First-principles data

Calculations on tetrakis(ethylmethylamido)hafnium adsorbed on a full inhibitor layer of (dimethylamino)trimethylsilane (bound by SiMe3(NMe2) + H* → SiC3H9* + C2H7N; 2.8 per nm²), less one molecule per cell, on amorphous SiO2 with 4.1 OH per nm² (1.45 nm² cell) with HSE06-D3(BJ)//r2SCAN+rVV10 (remark: not checked against measurements; one patch of a glass that a learned potential made; the slab has a lower form) yield a molecular ΔE_ads (negative for binding) of -0.92 eV.